Within r2SCAN ΔSCF on r2SCAN+rVV10 geometries, a surface Ir atom (bonded to 9 Ir, and to Cl of the adsorbate; level with the adsorbate-free surface's top heavy atom; one of 4 alike) beside the adsorbed product of the step BCl3 → BCl2* + Cl* on clean Ir(111) (coverage 0.98 per nm²) (remark: its lab check passed, but had no case like this; the product may have lower forms) is found to have an Ir 4f7/2 core-level binding energy relative to EF (calibrated against one experimental peak) of 60.48 eV, an EB(Ir 4f7/2) − EB(substrate Ir 4f7/2) of -0.33 eV, an initial-state component of the Ir 4f7/2 binding energy shift with respect to the substrate line of -0.33 eV and a ΔBE_final(Ir 4f7/2) vs. substrate peak of 0.00 eV.